First-principles data

[r²SCAN] hexagonal Ba₃YB₉O₁₈ [P6₃/m]: electron DOS mass mde = 0.57 m_0, CB effective density of states at 300 K = 1.1e+19 cm⁻³, splitting between the lowest and second-lowest conduction bands = 0.48 eV, mh* = 6.2 m_0, density of states effective mass of holes = 11 m_0, NV (300 K) = 8.9e+20 cm⁻³
[r²SCAN+rVV10] monoclinic CdC₄N₂H₄Cl₂ [C2/m]: average Bader charge of Cd = 1.23 e, average Bader charge of C = 0.55 e, average Bader charge of N = -1.31 e, average Bader charge of H = 0.13 e, average Bader charge of Cl = -0.68 e